beta-Si3N4 (P63/m), B on Si's site next to Si on N's site, charge +2, on the N site with 3 Si at 1.73 Å, atom: B with 3 N at 1.44 to 1.58 Å, part of the defect; r2SCAN ΔSCF (remark: such values missed their lab check, which had only other elements); B 1s core-level binding energy shift relative to substitutional B on the Si site in charge state -1: 1.91 eV; initial-state component of the B 1s XPS chemical shift, referenced to boron substituting for silicon in the -1 charge state: 2.03 eV; core-hole screening contribution to the B 1s binding-energy shift with respect to substitutional B_Si with charge -1: -0.12 eV